{"formula": "cubic Co-Al compound CoAl", "sg": "Pm3̄m", "case": "random substitution of aluminum by cobalt, 11.8 per 100 lattice sites, i.e. 24% of the Al sublattice, ferromagnetic initialization", "xc": "r2SCAN on PBEsol geometries", "remark": "this functional tends to overestimate metals' moments", "mean size of an atom's magnetic moment [μB]": 0.72, "largest size of an atom's magnetic moment [μB]": 2.17}
{"formula": "amorphous InGaZnO4 of low density (4.75 g/cm³)", "case": "In atom (with a share of the trapped electrons; neighbours O at 2.11 and 2.21 Å; nearest metal Zn at 2.66 Å; 2.28 Å from the defect) at an O vacancy holding one H (charge -1; as H on metal; the missing O was bonded to 2 In and 1 Zn; nearest metals Zn at 1.8 Å, In at 2.3 Å, In at 2.3 Å, Ga at 3.2 Å and Ga at 3.7 Å)", "xc": "DFT-r2SCAN", "remark": "a learned potential made the glass; metals trap two of the electrons, and in HSE06 such forms are almost never as stable as charge +1", "gain of s electrons in the atom's sphere (relative to the same atom without the defect)": 0.30}
{"formula": "gas-phase dissociative ionization e⁻ + WF5(OEt) → WF4(OEt) + F⁺ + 2 e⁻", "xc": "B2GP-PLYP-D3(BJ)//ωB97X-D3(BJ)", "remark": "not checked against measurements", "thermochemical threshold energy at 0 K [eV]": 22.40}
{"formula": "H–Ge(100)(2×1) with one Ge–H bond per dimer atom", "case": "band of the antisymmetric deformation of CH3 bonded to N (mixed with the antisymmetric deformation of CH3 bonded to C; scissor of CH2 bonded to C and N; the higher in wavenumber of 2 such; 4 modes per cell) at the reacting site after the step Ge-H* + Hf(NEtMe)4 → Ge-Hf(NEtMe)3* + HNEtMe, slab model with a cell area of 1.3 nm²", "xc": "r2SCAN+rVV10", "remark": "the product may have lower forms", "harmonic wavenumber (intensity-weighted mean) [cm-1]": 1503, "harmonic wavenumber with D in place of H [cm-1]": 1077}
{"formula": "β-Si3N4", "sg": "P63/m", "case": "interstitial Sn, in the lowest form on its migration path", "xc": "DFT-PBEsol", "remark": "not checked against measurements", "lowest principal value of the elastic dipole (positive if it expands the crystal) (charge +2, Fermi level at the valence band top) [eV]": -1.2, "middle principal value of the elastic dipole (positive if it expands the crystal) (charge +2, Fermi level at the valence band top) [eV]": 15.5, "highest principal value of the elastic dipole (positive if it expands the crystal) (charge +2, Fermi level at the valence band top) [eV]": 15.5}
{"formula": "monoclinic As₂Se₃", "sg": "C2/m", "case": "Ru replacing As, at the 4i position with 6 Se nearest neighbours at 2.68 Å on average", "xc": "r2SCAN+rVV10", "distance from the Ru atom to its nearest neighbour, Se (charge +1) [Å]": 2.46, "displacement of the Ru atom from the lattice site (charge +1) [Å]": 0.16, "distance from the Ru atom to its nearest neighbour, Se (charge 0) [Å]": 2.49, "displacement of the Ru atom from the lattice site (charge 0) [Å]": 0.19, "distance from the Ru atom to its nearest neighbour, Se (charge -1) [Å]": 2.47, "displacement of the Ru atom from the lattice site (charge -1) [Å]": 0.20}
{"formula": "a-SiO₂ with OH coverage of 4.1 nm⁻²", "case": "S atom (in O2S; bonded to 2 O, and to O of the surface) of reacted SO2 (inserted into a surface Si-O bond), at a coverage of 0.69/nm²", "xc": "r2SCAN ΔSCF on r2SCAN+rVV10 geometries", "remark": "not checked against measurements; one small patch, and a learned potential made the glass; the surface is metastable, as it has a lower form; other products may be lower", "core-level S 2p3/2 binding-energy shift (relative to S bonded to 2 O in gaseous SO2) [eV]": -0.62, "initial-state part of the S 2p3/2 shift (relative to S bonded to 2 O in gaseous SO2) [eV]": 0.91, "final-state (screening) part of the S 2p3/2 shift (relative to S bonded to 2 O in gaseous SO2) [eV]": -1.53}
{"formula": "diamond (C)", "case": "substitutional O complexed with a single vacancy, charge 0, spin 1, about C3v symmetry, nucleus: O with 3 C at 1.53 Å, part of the defect, 2.73 Å from the atom with the most spin", "xc": "DD-PBE0 on HSE06 geometries", "isotropic ¹⁷O hyperfine coupling a [MHz]": 16.0, "axial ¹⁷O hyperfine coupling b (A∥ = a + 2b) [MHz]": -0.38, "quadrupole coupling eQVzz/h of ¹⁷O [MHz]": 13.2, "net spin on the atom (in its Voronoi cell) [electrons]": 0.011}